bixbyite indium oxide, Ni replacing In, charge 0, spin 1/2, on the In site with 6 O at a mean 2.18 Å, about Ci symmetry, nucleus: In with 6 O at 2.14 to 2.27 Å, 3.3 Å from the atom with the most spin, mean of 2 alike by DD-PBE0 on HSE06 geometries → e²Qq/h of ¹¹⁵In 165 MHz, spin density integrated over the atom's Voronoi cell 0.000 electrons
IGZO (#10), N replacing O paired with N replacing O, Ga and Zn ordered in rows, charge +3, spin 1/2, on the O site with 2 Ga and 2 Zn at a mean 1.99 Å and the O site with 1 Ga and 3 In at a mean 2.15 Å, about Cs symmetry, nucleus: In with 6 O at 2.10 to 2.40 Å and 1 N at 2.35 Å, 2.35 Å from the atom with the most spin by r2SCAN on HSE06 geometries → e²Qq/h of ¹¹⁵In 152 MHz, spin density integrated over the atom's Voronoi cell 0.023 electrons